CoAl (cobalt monoaluminide) (C2/m, #12), ferromagnetically ordered by r²SCAN (remark: doubtful: it includes the strain energy of another functional's geometry) => formation energy -0.30 eV per atom; vs experiment: CoAl (CsCl type, Pm-3m): formation enthalpy -26.4 kcal/mol, or -0.572 eV/atom
Al3PAs2 (P3m1), at 3 GPa by PBE0 => computed direct gap Eg,dir 3.848 eV
tetragonal barium iron arsenide (I4/mmm, #139), +1.6% uniaxial deformation along [001] by optB88-vdW => computed band gap 0.00 eV; vs experiment: unstrained BaFe2As2 (phase not stated): band gap 0 eV (a metal, no gap)
In3Ga2BN6 (Cm, #8) by DFT-LDA => computed direct gap Eg,dir 0.434 eV
Hf3N4 (trihafnium tetranitride) (I-43d, #220) by PET-OMAD-S (machine-learned potential) => average volume per atom 15.0 Å³/atom
ordered W0.5Mo0.5S2 (P-6m2, #187), +4.5% biaxial strain parallel to (0001), zero out-of-plane strain by GFN1-xTB (tight binding) (remark: doubtful: it relaxed to a cell whose proportions differ from the given one's by over 8%) => energy relative to the unstrained structure 44.05 meV/atom, mean in-plane normal stress in the tension-positive convention 8.316 GPa
InScYN3 (P3m1, #156), [11-20]–[0001] shear strain: +1.2% by GGA-PBE => energy relative to the unstrained structure 0.474 meV/atom, shear stress τ 0.941 GPa
PtLa2GeO6 (R-3, #148) by GGA-PBEsol => formation energy -2.23 eV per atom